Calculated properties

When a ScPd2Ga/GaAs(001) Schottky contact is calculated with r²SCAN, the γ_int is 0.73 J/m2. We ran r2SCAN+rVV10 on Fd-3m LuIr2(111) with a Fm-3m Au(111) overlayer and found that its work of separation is 3.76 J/m2, its minimum distance across the interface d_min is 2.74 angstrom and its work function difference (Au minus LuIr2) is 1.09 eV. When Pnma NiSi(001) with a Pca2_1 HfO2(100) overlayer is calculated with r2SCAN+rVV10 (remark: this method missed its lab check), the film's out-of-plane static permittivity is 18.5. When crystalline Mo3AlC4/amorphous ZrO2, interfacial oxygen 4.5 nm⁻² is calculated with r²SCAN (remark: a learned potential made the glass; this method failed its lab check), the effective gate work function φm,eff is 4.113 eV. When Pnma Co2Si(101) on R-3 Zn2SiO4(21-31) is calculated with r2SCAN+rVV10 (remark: this method failed a lab check: work of separation), the work of separation is 1.82 J/m2. When the SnO2-terminated cubic perovskite-structured BaSnO3(001)/Sn(100) interface is calculated with r2SCAN+rVV10, the interfacial distance is 2.15 angstrom. When the AlGaSb (Al fraction 0.6875)/InAsSb (Sb fraction 0.1875) interface, pseudomorphic on InAs(001) is calculated with HSE06 + spin-orbit coupling, the conduction band offset of InAs0.8125Sb0.1875 with respect to Al0.6875Ga0.3125Sb is -1.316 eV, the valence band offset of Al0.6875Ga0.3125Sb with respect to InAs0.8125Sb0.1875 is 0.130 eV, the calculated band gap of Al0.6875Ga0.3125Sb is 1.298 eV and the calculated band gap of InAs0.8125Sb0.1875 is 0.112 eV. When crystalline MoAlC2 on amorphous HfO2 with 7 O/nm² between them is calculated with r²SCAN (remark: a learned potential made the glass; this method failed its lab check), the effective gate work function φm,eff is 4.153 eV. When Al3Ba/amorphous Al2O3 is calculated with r²SCAN (remark: a learned potential made the glass), the metal work function after separation from the dielectric is 2.308 eV and the ideal work of separation with unrelaxed surfaces is 1.250 J/m2. When Pmc21 ScAlN2(110) on P63/mmc Ru(10-11) is calculated with r2SCAN+rVV10 (remark: this method missed its lab check), the film electronic permittivity (out-of-plane) is 5.37. When Pd/amorphous HfO2 is calculated with r2SCAN with HSE06 band edges (remark: a learned potential made the glass; doubtful), the hole Schottky barrier is 2.933 eV. We ran r2SCAN+rVV10 on I-4 ZnGa2S4(100) with a P-31c Ti6O(10-11) overlayer (remark: this method failed a lab check: work of separation) and found that its work of separation is 3.25 J/m2. We ran r2SCAN+rVV10 with HSE06 band edges on F-43m ZrCoBi(100) on P42/m PdS(001) and found that its valence band offset of ZrCoBi with respect to PdS is 0.23 eV and its conduction band offset of ZrCoBi with respect to PdS is 0.64 eV. When I4_1/amd Sn(100) with a P6_3/mmc Mo2GaC(10-10) overlayer is calculated with r2SCAN+rVV10, the work of separation is 1.40 J/m2, the minimum distance across the interface d_min is 2.46 angstrom and the work function difference (Mo2GaC minus Sn) is 0.30 eV. When P-1 In4Sn3O12(001) with a P4/mmm TiAl(101) overlayer is calculated with r2SCAN+rVV10 (remark: this method failed a lab check: work of separation), the work of separation is 3.69 J/m2. When R-3 CaSnF6(01-12) with a R-3m Ba3As2O8(0001) overlayer is calculated with r2SCAN+rVV10, the work of separation is 0.40 J/m2, the minimum distance across the interface d_min is 2.41 angstrom and the interface dipole potential is -2.95 eV.